DFT results

According to r2SCAN, the copper silver zinc bromide CuAgZnBr4 (P1) (50% unlike-species pairs, P1 ordering) has a volume per atom of 28 Å^3/atom.

According to r2SCAN, the gallium aluminum antimonide Ga5Al2Sb7 (I-4m2) (+2.4% [001] uniaxial strain) has a conduction-band effective mass of 0.04 m0.

According to BEEF-vdW, the cesium sodium arsenide CsNa5As2 (Immm) has a frequency of the lowest Γ-point optical mode (negative values denote imaginary frequencies) of 33.26 cm⁻¹.

At the HSE06 level, intermetallic NbRu5PtAl5 (I-4m2) shows a bulk modulus K of 234 GPa.

At the HSE12 level, HfSn4S4Se6 (P3m1) shows an E_onset (α = 10 μm⁻¹) of 2.721 eV, a reflectivity R(λ = 589 nm) of 27.11 %, a refractive index at 589 nm of 3.172, an extinction coefficient at 589 nm of 0.036, a refractive index at 193 nm of 2.727 and an extinction coefficient at 193 nm of 2.159.

When SiU3 (I4/mcm) is measured, the band gap is 0 eV (metallic, no gap). At the HSE12 level, tetragonal SiU3 shows a theoretical band gap E_g of 0.0 eV.

According to r2SCAN, the barium nickel oxide Ba6Ni5O15 (R32) (+1% biaxial strain parallel to (10-10)) has a theoretical band gap E_g of 0.7 eV.

At the mBEEF level, the strontium zirconium antimonide SrZrSb2 (R-3m) shows a volume per atom of 30 Å^3/atom.

At the optPBE-vdW level, O8SbV3Zn2 (R-3m) (remark: not the ground state) shows a theoretical band gap E_g of 0.0 eV.

At the PBEsol+SOC level, the vanadium nickel silicide VNi2Si3 (Fmmm) (remark: doubtful: it includes the strain energy of another functional's geometry) shows a relative energy E_rel (reference: P-4m2 ordering) of 51.77 meV atom⁻¹.

At the TASK level, the hafnium platinum sulfide Hf2PtS6 (R-3) (remark: doubtful) shows a m_h* (harmonic average over directions) of 0.662 m0.

At the PET-OMat-S (machine-learned potential) level, intermetallic Al4MnCu (P4/mmm) shows a formation energy from the elements of -0.2 eV atom⁻¹.